Nb2VN3 (P-3m1), start: r²SCAN by G₀W₀@r2SCAN => Z(EF) from r2SCAN-based G0W0 0.64, reduction in band dispersion at EF by G₀W₀ corrections to r²SCAN -5 %, G0W0 occupied bandwidth (r2SCAN starting point) 8.78 eV
PbAlF7 (P21) by HSE06 => calculated minimum direct band gap 3.97 eV
α-MoO3 (Pnma), (010) surface by r2SCAN+rVV10 => ionization energy 8.87 eV; vs experiment: MoO3 (Pnma): ionisation energy = 9.5 eV
iridium copper silicide (IrCuSi₂) (C2/m) by r2SCAN => magnetic moment 0.00 μ_B/atom